Simulation summary

According to DD-PBE0 on HSE06 geometries, the H–Cd complex (H(i)–Cd(Ga)) in GaP (charge -1, spin 1/2, about C3v symmetry, nucleus: P with 1 H at 1.51 Å, 3 Ga at 2.35 to 2.36 Å and 1 Cd at 2.68 Å, 1.51 Å from the atom with the most spin) (remark: this charge is never the stable one; the isotropic part lacks core polarization) has an A_iso(³¹P) of -49.6 MHz and a b(³¹P) (A∥ = a + 2b) of 11.4 MHz.
At the r²SCAN on HSE06 geometries level, P on the In site (P(In)) in InP (charge +1, spin 1/2, about C3v symmetry, nucleus: P with 4 P at 2.28 to 2.61 Å, part of the defect, 2.61 Å from the atom with the most spin) (remark: its structure isn't quite that of the measured centre; the isotropic part lacks core polarization) shows an A_iso(³¹P) of 2375 MHz and a b(³¹P) (A∥ = a + 2b) of 21.9 MHz.